{"formula": "ordered Ti0.25Zr0.75O2", "sg": "P-4m2", "xc": "MACE-MPA-0 (machine-learned potential)", "volume per atom [A^3/atom]": 11.4}
{"formula": "HfInZr6", "sg": "Cmmm", "case": "Cmmm order", "xc": "r²SCAN", "volume per atom [A^3/atom]": 22.9}
{"formula": "CoMn4Ni3", "sg": "Fmm2", "xc": "SevenNet-l3i5 (machine-learned potential)", "volume per atom [A^3/atom]": 11.1}
{"formula": "Al2FeSc6", "sg": "P-62m", "xc": "r²SCAN", "volume per atom [A^3/atom]": 20.9}